crystal; space group; case; functional; remark; theoretical VBM–CBM gap [eV]
rhombohedral BiBaO3; -; +0.75% isotropic strain within the (11-20) plane; HSE; doubtful: the cells may differ in a second way, such as a distortion that only some of them made, so their differences needn't come from the stated change; 0.9
tetragonal PtB; I4/mmm, tetragonal; -; LDA (VWN); -; 0.0
trigonal TaGe; P3m1, trigonal; -; TASK; -; 0.0
LiMgN3O6; R3m; -; PBE0; -; 5.0